{"compound": "TiN(111), with a full layer of NH in the places of the next N", "system": "Cl atom (in Cl3Ti; bonded to Ti; accepting an H bond from N; Cl-Ti 2.43 Å) of the adsorbed product of the step N-H* + TiCl4 → N-TiCl3* + HCl, coverage 1.08 per nm²", "method": "r2SCAN+rVV10", "remark": "an idealized termination; the product may have lower forms", "H-to-acceptor distance in the hydrogen bond received from nitrogen [Å]": 2.24, "height z (z = 0 at the top heavy atom of the adsorbate-free surface) [Å]": 2.7}